orthorhombic ordered KNi2Te0.5Se1.5 (Amm2, No. 38) was studied in MS1 (remark: doubtful: it includes the strain energy of another functional's geometry), where its ΔE_mix vs. I4/mmm KNi2Te2 and I4/mmm KNi2Se2 equals -13.39 meV atom⁻¹.